Simulation summary

Compound	Symmetry	System	Functional	Remark	Result
CuAl8	I4/mmm	-	r2SCAN+D3(BJ)	-	average DOS within approximately ±0.2 eV of the Fermi level 0.302 states/eV per atom
RbNiF6	R-3m	on the lattice of RbPdF6	DFT (PBEsol)	-	average DOS within approximately ±0.2 eV of the Fermi level 1.061 states/eV per atom; spin polarisation near the Fermi level -93.39 %; maximum site-projected spin moment 0.426 μB
orthorhombic ZnAuCuPd<sub>2</sub>	Cmcm	using the Pd<sub>2</sub>AgAuZn cell parameters	HSE12s	-	average DOS within approximately ±0.2 eV of the Fermi level 0.225 states/eV per atom
orthorhombic RhTa<sub>5</sub>	Cmmm	uniaxial strain ∥ [100]: +1%	HSE03	-	average DOS within approximately ±0.2 eV of the Fermi level 0.596 states/eV per atom; E<sub>strain</sub> 0.998 meV atom⁻¹; uniaxial normal stress (compression negative) 1.572 GPa
tetragonal Bi<sub>4</sub>CuAu<sub>4</sub>	I-42m	at a pressure of 6 GPa	vdW-DF3-opt1	-	average DOS within approximately ±0.2 eV of the Fermi level 0.446 states/eV per atom
TaMo7	P4/mmm	-	BLYP	-	average DOS within approximately ±0.2 eV of the Fermi level 0.558 states/eV per atom
tetragonal cobalt digermanide	P4<sub>2</sub>/mnm	ε<sub>biax</sub> = +2% in the (001) plane	AM05	-	average DOS within approximately ±0.2 eV of the Fermi level 0.589 states/eV per atom; E<sub>strain</sub> 8.134 meV atom⁻¹; mean in-plane normal stress in the tension-positive convention 3.929 GPa
Mg2Zr2PdPtIn2	P-4m2	-	WC	-	average DOS within approximately ±0.2 eV of the Fermi level 0.376 states/eV per atom
monoclinic CuLaMg	C2/m	at a pressure of 2 GPa	DFT (PBEsol)	-	average DOS within approximately ±0.2 eV of the Fermi level 0.883 states/eV per atom
rhombohedral WSiC<sub>2</sub>	R3m	-	WC	-	average DOS within approximately ±0.2 eV of the Fermi level 0.402 states/eV per atom; Fermi-surface average of v<sub>F</sub> 3.439 10⁵ m/s
orthorhombic Ni<sub>2</sub>GeSi	Pmc2<sub>1</sub>	uniaxial strain ∥ [100]: +1.6%	optB88-vdW	doubtful: the k-mesh, or the interpolation on it, may be too coarse	average DOS within approximately ±0.2 eV of the Fermi level 0.283 states/eV per atom
rhombohedral In<sub>4</sub>Pd<sub>3</sub>	R-3m	-	r2SCAN meta-GGA	-	average DOS within approximately ±0.2 eV of the Fermi level 0.401 states/eV per atom